DFT results

According to TASK, C interstitial near the nitrided SiO2/4H-SiC interface on the polar faces (0.6 Å into the amorphous SiO2 from interface 2, the C face, (000-1), of 4H-SiC against nitrided SiO2, bonded to 1 C + 3 Si at charge +2, bonded to 1 C + 2 Si at charge -4) (remark: one site in one model; one charge is only metastable; includes a wider rearrangement of the stack; its depth differs with its charge; the same calculation in HSE06 missed its lab check) has a +1/0 CTL referenced to the 4H-SiC VBM of -0.11 eV.
According to r²SCAN, vacancy-mediated molybdenum diffusion in Ti3SiC2 [P6_3/mmc, No. 194] (substitutional on the Si site, paired with V_Si) has a net Bader charge of the Mo atom in the transition state of -0.87 e, a μ(Mo) at the transition state of 0 Bohr magnetons, a relaxation volume at the saddle point of 2.4 Å³, a d_min(Mo-Ti) at the TS of 2.40 angstrom and a d_min(Mo-Si) at the TS of 2.56 angstrom.
At the r2SCAN+rVV10 level, antipolar orthorhombic (Pbca) HfO2 doped with 12.5 cat.% Tb, charge-compensated by oxygen vacancies on 3.12% of the O sites (no applied stress, one SQS realization with cell contents Hf28Tb4O62) (remark: not checked against measurements; 4f levels left out) shows a computed band-gap energy (counting any defect levels) of 4.29 eV.
At the ωB97M-V/SMD//B3LYP-D4 with no outer waters level, aqueous [CrF3(H2O)2]⁻ (square pyramidal, quintet) shows a highest occupied orbital eigenvalue εH of -7.499 eV, a LUMO energy level (E_LUMO, potentially a diffuse state) of 0.590 eV, a continuum-model energy of solvation of -385.7 kJ mol⁻¹ and a μ (center-of-mass origin) of 13.40 D.
At the r²SCAN level, sulfur at an interstitial site (S_i) in TiSi2 [Cmcm, No. 63] (other low-energy S position, 3 Si + 2 Ti coordination, distance to nearest ideal Si site 1.36 Å) shows a ħω_min of the three S normal modes (frozen host) of 31 meV, an intermediate ħω of the three localized S modes in a rigid host lattice of 59 meV and a highest S vibrational frequency ħω in the rigid-lattice approximation of 59 meV.
According to DD-PBE0 on HSE06 geometries, chlorine replacing oxygen neighboring hafnium replacing aluminum (ClO–HfAl) in sapphire (Al2O3) (charge +1, spin 1/2, about C1 symmetry, nucleus: Al with 6 O at 1.81 to 1.99 Å, 3.19 Å from the atom with the most spin) (remark: the isotropic part lacks core polarization) has a ²⁷Al isotropic hyperfine coupling constant of 14.7 MHz and an axial part b of the aluminum-27 hyperfine interaction (A∥ = A_iso + 2b) of 0.78 MHz.
At the r²SCAN level, aluminum replacing hafnium neighboring hydrogen at an interstitial site (Al_Hf–H_i) in ferroelectric orthorhombic HfO2 (charge 0, C1 symmetry, local vibrational mode: the 2nd highest of 2, a bend or wag of H across its bond to O) shows a harmonic frequency shift on replacing the defect's hydrogen with deuterium of -292.0 1/cm, a harmonic frequency ratio r = ω(H)/ω(D) for deuterium substitution of the defect's hydrogen of 1.359 and a ¹⁶O → ¹⁸O isotope shift of the harmonic frequency for an O atom 0.98 Å from the defect H atom of -2.1 1/cm.
According to r2SCAN ΔSCF on HSE06 geometries, the mean line of the regular Hf atoms inside the amorphous HfO2 in a stack of HfO2/SiO2/(001) Si heterostructure (remark: one small model of the interface) has a difference of the Hf 4f binding energy from that of gaseous HfF4 (the solid's counted from the valence band maximum of Si, and the gas's from the vacuum level) of -8.02 eV.
At the harmonic transition-state theory on optB88-vdW//rev-vdW-DF2 level, the reaction Al(C2H5)3* → Al(C2H5)2* + C2H5* on Al-terminated γ-TiAl(110) precovered with 6.6 I per nm² (simulation cell of 1.37 nm² in the surface plane) (remark: the same calculation in rev-vdW-DF2 missed its lab check on clean surfaces' barriers; the surface itself rearranges; may include a further rebuilding of the surface; only an estimate, as no saddle converged; may be too fast, as any rise to the separated fragments isn't counted) shows a base-10 logarithm of the forward reaction rate constant in s⁻¹ at 200 °C of -5.5, a base-10 logarithm of the forward reaction rate constant in s⁻¹ at 300 °C of -2.7, a base-10 logarithm of the forward reaction rate constant in s⁻¹ at 400 °C of -0.7 and a log10(reaction probability per collision from the gas) at 300 °C, site blocking by the layer ignored of -12.7.
According to rev-vdW-DF2, the Langmuir–Hinshelwood step H* + Ru(CH3CH(CH2)CH3)Cl3* → CH3CH(CH3)CH3* + RuCl3* on RuAl(110) (Al/Ru-terminated) (remark: this method puts whole depositions too far uphill) has a ΔE_rxn (species adsorbed separately) of 0.53 eV.
At the harmonic transition-state theory on r2SCAN+rVV10//rev-vdW-DF2 level, RhH(CO)4* → Rh(CO)4* + H* on Rh(111) precovered with 6.0 NH/nm² (simulation cell of 1.01 nm² in the surface plane) (remark: the same calculation in rev-vdW-DF2 missed its lab check on clean surfaces' barriers; the layer rearranges into a higher form than its reference, and a lower one may exist; the slab's lower magnetic state isn't used; may be too fast, as any rise to the separated fragments isn't counted) shows a log10(reaction probability per collision from the gas) at 300 °C, site blocking by the layer ignored of 0.0.
According to ωB97M-V//ωB97X-D3(BJ), the gas-phase dissociation NbCl5(thf)⁺ → NbCl5⁺ + THF (thf: tetrahydrofuran) (remark: not checked against measurements) has a dissociation energy D_0 of 1.81 eV.